{"formula": "AuIn2Ga", "sg": "R3m", "xc": "PET-OMAD-S (machine-learned potential)", "C44 [GPa]": 6.98, "Hill-averaged Poisson ratio": 0.439, "v_L (polycrystal) [km/s]": 2.708, "polycrystalline shear wave velocity [km/s]": 0.891, "θ_D^el [K]": 106.4}
{"formula": "Al4GaNAs4", "sg": "I-4", "xc": "GFN1-xTB (tight binding)", "C44 [GPa]": 42.87, "Hill-averaged Poisson ratio": 0.296, "estimated Vickers hardness (empirical correlation) [GPa]": 4.958, "v_L (polycrystal) [km/s]": 5.199, "polycrystalline shear wave velocity [km/s]": 2.797, "θ_D^el [K]": 345.8}